{"formula": "Ba₂PtZrO₆", "sg": "Fm3̄m", "case": "Pt_Zr, under the most favorable growth conditions for the defect", "xc": "r²SCAN with HSE06 band edges", "remark": "further charges may be stable", "ΔH_f (E_F = E_VBM + E_g/2) [eV]": 2.36}
{"formula": "hexagonal boron nitride", "case": "C_B–Al_B complex", "xc": "r2SCAN", "charge-state transition level (+/0) referenced to the VBM [eV]": 3.30, "charge-state transition level (0/−) referenced to the VBM [eV]": 4.20}
{"formula": "β-Si3N4", "sg": "P63/m", "case": "B on Si's site next to a vacancy of N", "xc": "HSE06", "remark": "B_Si–v_N(-2) has rearranged away from the named sites", "E_b ((B_Si–V_N)[2−] from B_Si[−] + V_N[−], positive means attraction) [eV]": -0.67}
{"formula": "Ag₂Bi₂Al₂S₃Cl₈ (0001) surface", "sg": "P6̄2c", "case": "Cl termination above Al, from the bulk band edges", "xc": "r²SCAN+rVV10", "electron affinity χ [eV]": 4.8}
{"formula": "Ba2GeTe2Se2", "sg": "P21/m", "case": "(10-4) surface, ending in Ba0.5Te0.5 (out of Ba2GeTe2Se2) over half a plane of Ba2GeTe2Se2, Ba1.5GeTe1.5Se2 (out of Ba2GeTe2Se2) and Ba2GeTe2Se2, from the bulk band edges", "xc": "HSE06", "valence band maximum below the vacuum level [eV]": 3.8}
{"formula": "Sr₃Mg₂Cu₂As₄", "sg": "P3̄m1", "case": "V_Mg", "xc": "HSE06", "remark": "further charges may be stable", "charge-state transition level (0/−) referenced to the VBM [eV]": 0.02, "charge-state transition level (0/−) under the CBM [eV]": 0.98, "charge-state transition level (−/2−) referenced to the VBM [eV]": 0.06, "charge-state transition level (−/2−) under the CBM [eV]": 0.94}
{"formula": "Cs₃(HSeO₄)(SeO₄)", "sg": "P2₁/m", "case": "(001)-oriented surface, O termination above Cs, from the bulk band edges", "xc": "r2SCAN", "electron affinity χ [eV]": 1.7}
{"formula": "Mg₂MoB₆ (0001) surface", "sg": "P6/mmm", "case": "Mg₂Mo termination above 6 B", "xc": "r2SCAN", "work function [eV]": 4.4}
{"formula": "DyZnPO (0001) surface", "sg": "R3̄m", "case": "Zn termination above P, from the bulk band edges", "xc": "HSE06", "remark": "4f levels left out", "electron affinity χ [eV]": 2.5}
{"formula": "GaAlTe₃", "sg": "Cc", "case": "V_Al, under the most favorable growth conditions for the defect", "xc": "r²SCAN+rVV10 with HSE06 band edges", "remark": "further charges may be stable", "formation energy at the VBM for charge state -1 [eV]": 1.66, "formation energy at the VBM for charge state -2 [eV]": 2.67, "formation energy at the VBM for charge state -3 [eV]": 3.92}
{"formula": "TiₓZr₁₋ₓS₃ (x = 0.733)", "sg": "P2₁/m", "case": "substitutionally disordered alloy", "xc": "r²SCAN+rVV10", "enthalpy of mixing [meV/atom]": 7.8, "ΔH_mix/[x(1 − x)] [eV per shared site]": 0.160, "density [g/cm³]": 3.36, "volume expansion relative to Vegard's rule [%]": 0.3}
{"formula": "AgCd₂AlO₄ (001) surface", "sg": "I4̄2m", "case": "a half layer of Cd termination above 2 O", "xc": "r2SCAN", "surface energy [J/m2]": 1.3}